Computed values

According to PBE, ordered Ge2.5Si0.5N4 (No. 6) (+1.5% axial strain in the [010] direction) has a total energy per atom referenced to zero strain of 3.054 meV/atom and a uniaxial stress (tension positive) of 5.388 GPa.
According to PBE, Ta2O5 (tantalum oxide) (No. 65) (+4.5% strain along [001], no Poisson relaxation) has a total energy per atom referenced to zero strain of 53.36 meV/atom and a uniaxial stress (tension positive) of 25.58 GPa.
At the r2SCAN level, Hf6CN3 (No. 6) (+0.75% (100) biaxial strain) (remark: doubtful) shows a total energy per atom referenced to zero strain of 2.342 meV/atom.
According to SevenNet-0 (machine-learned potential), FePtPd3Ni3 intermetallic (No. 115) (shear strain of +2.25% between the [001] and [100] directions) has a total energy per atom referenced to zero strain of 1.452 meV/atom and a τ of 1.538 GPa.
At the SevenNet-0 (machine-learned potential) level, Na3CuO3 (sodium copper oxide) (No. 136) (-1.5% (110) biaxial strain) shows a total energy per atom referenced to zero strain of 2.287 meV/atom and an average in-plane stress (tensile positive) of -1.836 GPa.
At the MACE-MPA-0+D3(BJ) (machine-learned potential) level, alpha-KHF2 (+0.75% axial strain in the [110] direction) shows a total energy per atom referenced to zero strain of 0.150 meV/atom and a uniaxial stress (tension positive) of 0.461 GPa.
At the MACE-MPA-0 (machine-learned potential) level, GeSi7C7Sn (No. 156) (+1% strain along [0001], no Poisson relaxation) shows a total energy per atom referenced to zero strain of 0.874 meV/atom and a uniaxial stress (tension positive) of 2.165 GPa.
At the SevenNet-0 (machine-learned potential) level, Pt3CoGeSi3 (No. 6) (-2% (010) biaxial strain) shows a total energy per atom referenced to zero strain of 4.171 meV/atom and an average in-plane stress (tensile positive) of -2.446 GPa.
According to PBEsol, In3PAsSb (Cm) (+1.2% biaxial strain in the (100) plane) has a total energy per atom referenced to zero strain of 2.253 meV/atom and an average in-plane stress (tensile positive) of 1.236 GPa.
According to SevenNet-l3i5+D3(BJ) (machine-learned potential), TaNbO5 (tantalum niobium oxide) (No. 12) (-1.2% axial strain in the [010] direction) has a total energy per atom referenced to zero strain of 3.021 meV/atom and a uniaxial stress (tension positive) of -4.864 GPa.
According to LDA, 1T-SnSe2 (P-3m1) (+2% biaxial strain in the (0001) plane, other dimensions held) has a total energy per atom referenced to zero strain of 8.646 meV/atom and an average in-plane stress (tensile positive) of 2.676 GPa.
According to SevenNet-l3i5 (machine-learned potential), Hf3GeO8 (No. 215) (-1% (111) biaxial strain) has a total energy per atom referenced to zero strain of 2.010 meV/atom and an average in-plane stress (tensile positive) of -3.017 GPa.
According to PET-OMAD-S+D3(BJ) (machine-learned potential), ordered CsPbCl1.5Br1.5 (No. 8) (+1.6% biaxial strain in (100), no Poisson relaxation) has a total energy per atom referenced to zero strain of 2.796 meV/atom and an average in-plane stress (tensile positive) of 0.724 GPa.
At the PBE level, cubic AlAs (+1% (111) biaxial strain) shows a total energy per atom referenced to zero strain of 2.167 meV/atom and an average in-plane stress (tensile positive) of 1.461 GPa.
At the r2SCAN level, CaNb2O6 (calcium niobium oxide) (No. 136) (-3.6% (001) biaxial strain) (remark: doubtful) shows a total energy per atom referenced to zero strain of 35.39 meV/atom.
At the PET-OMAD-S (machine-learned potential) level, ordered Cd0.25Hg0.25Zn0.5Se (No. 156) (+2% (0001) biaxial strain) shows a total energy per atom referenced to zero strain of 5.734 meV/atom and an average in-plane stress (tensile positive) of 1.749 GPa.
At the r2SCAN level, Li2AsPS6 (No. 8) (+3% (100) biaxial strain) shows a total energy per atom referenced to zero strain of 3.449 meV/atom and an average in-plane stress (tensile positive) of 0.854 GPa.
At the PBE level, Y2Sc3N5 (yttrium scandium nitride) (No. 166) (-1.5% (0001) biaxial strain) shows a total energy per atom referenced to zero strain of 7.779 meV/atom and an average in-plane stress (tensile positive) of -6.479 GPa.
According to PET-OMAD-S (machine-learned potential), Au3Bi3In2Sn (P3m1) (+3% biaxial strain in the (0001) plane) has a total energy per atom referenced to zero strain of 4.130 meV/atom and an average in-plane stress (tensile positive) of 0.781 GPa.
According to rev-vdW-DF2, Ge4SSe3 (Pm) (-0.5% uniaxial strain along [010]) has a total energy per atom referenced to zero strain of 0.087 meV/atom and a uniaxial stress (tension positive) of -0.264 GPa.
According to GFN1-xTB (tight binding), zinc-blende InAs (F-43m) (+1% uniaxial strain along [111]) has a total energy per atom referenced to zero strain of 0.435 meV/atom and a uniaxial stress (tension positive) of 0.500 GPa.
At the rigid-ion Morse (force field) level, m-ZrO2 (shear strain of +3.6% between the [010] and [001] directions) shows a total energy per atom referenced to zero strain of 7.203 meV/atom and a τ of 5.419 GPa.
At the PBE level, Pt2Cu3Al5 (P4/mmm) (+1.5% biaxial strain in the (001) plane, other dimensions held) shows a total energy per atom referenced to zero strain of 5.153 meV/atom and an average in-plane stress (tensile positive) of 3.610 GPa.
At the MACE-MPA-0 (machine-learned potential) level, RuFe4 intermetallic (No. 69) (shear strain of +3.6% between the [001] and [100] directions) shows a total energy per atom referenced to zero strain of 6.842 meV/atom and a τ of 4.869 GPa.